First-principles data

| Compound | Space group | Case | Theory | Remark | Result |
|---|---|---|---|---|---|
| BaSrSeTe | R3m | (11-20) surface, 11.6 Å film | DFT-HSE06 | - | ionization energy 4.39 eV |
| Ti10ZnSb5 | C2 | - | DFT-r2SCAN | doubtful: the average over energy may be far from the value at the Fermi level itself, and can even change the other way | density of states within about 0.4 eV of the Fermi level 0.838 states/eV per atom |
| imiterite (Ag2HgS2) | - | (010) surface, 15.7 Å thick | DFT-PBEsol | - | surface energy 0.47 J/m2 |
| In9Sn2Bi | P4/mmm | neutral C interstitial, 24-atom cell, from the pure elements | DFT (LDA) | doubtful: it includes the strain energy of another functional's geometry | defect formation energy 3.08 eV |
| NiCu2Al2 | - | (0001) thin film, ~10 Å thick, indexed on the ordered crystal's axes, outermost Al replaced by Mg | DFT-PBEsol | doubtful | largest spin moment on one atom 0.111 μB |
| ZrSi2O6 | C2/c | - | DFT-PBEsol | - | bulk modulus 94 GPa |
| (010)-oriented In2ZrTe3 surface | C2/m | 6.4 Å thick | DFT-r2SCAN | - | electron affinity 4.37 eV |
| BaSrPdAg | F-43m | - | DFT (LDA) | - | density of states within about 0.4 eV of the Fermi level 0.531 states/eV per atom |
| Ca3Mg3Pd5AuGa6 | P31m | long dopant–dopant distance | r2SCAN+SOC | doubtful: it includes the strain energy of another functional's geometry | interaction energy of the pair (negative for attraction) -0.009 eV |
| (010)-oriented Rb2PdO2 surface | Immm | 6.1 Å thick | DFT-PBEsol | - | electron affinity 0.84 eV |
| In2Si2O7 | Fd-3m | Ge substituting for O (4-fold site), 1 in 28 | DFT-PBEsol | - | substitution energy 8.15 eV |
| LaRhPtAl2 | P4/nmm | - | PET-MAD-S 1.6 (machine-learned potential) | - | energy of formation -1.14 eV/atom |
| GeSb2Se2Te2 | R-3m | (10-11) surface, 3.5 Å film | DFT-r2SCAN | doubtful | density of states within about 0.2 eV of the Fermi level 0.407 states/eV per atom |
| Co7Ag3 | Amm2 | - | PBEsol+DMFT | - | largest lasting moment of a d shell in the paramagnet 1.305 μB; largest instantaneous moment of a d shell 1.767 μB; mass enhancement of the quasiparticles 3.498 |
| Fr2TlTaO4 | Imm2 | neutral O vacancy (5-fold site), vs. pure elements, 32 atoms/cell | DFT-HSE06 | - | defect formation energy 5.11 eV |
| CuPd6AuSn4 | P-3m1 | (10-10) surface, 7.8 Å film | HSEsol | - | theoretical band gap 0.00 eV |
| HfSnS4 | - | P substituting for S (next to 1 Hf and 2 Sn) in a sheet, 6.25% P | HISS | doubtful | ionization energy 7.43 eV |
| PtGaGe | F-43m | - | DFT-PBEsol | without LO-TO splitting | top optical phonon 165 cm-1 |
| Mg6TiO8 | Fm-3m | neutral H interstitial, 30-atom cell | DFT-r2SCAN | - | largest shift of a host atom 0.268 Å |
| Fe3CoNi12 | P4/mmm | Ni-site Cu (site 1 of 5), x_Cu = 8.33% | DFT-PBEsol | - | density of states within about 0.4 eV of the Fermi level 1.040 states/eV per atom; spin polarisation near the Fermi level -67.04 %; net spin moment of the cell 17.1 μB; largest spin moment on one atom 2.848 μB |
| SnGe4O9 | C2 | neutral interstitial Ge, vs. pure elements, 28 atoms/cell | DFT-r2SCAN | - | defect formation energy 1.65 eV |
| Pd6SiSb2 | P31m | Sb-site Bi, 1/12 substitution | DFT (LDA) | doubtful: it includes the strain energy of another functional's geometry | substitution energy 0.61 eV |
| Ir4AlIn2Sn3 | P2/m | - | DFT (LDA) | doubtful: it includes the strain energy of another functional's geometry | energy of mixing from Ir4In3Sn3 and Ir4Al3Sn3 in the P2/m structure -21.41 meV/atom |
| Sn2HfF8 | - | Sn-site Pb in a sheet, 1/8 substitution | DFT-HSE06 | doubtful | electron affinity 1.36 eV |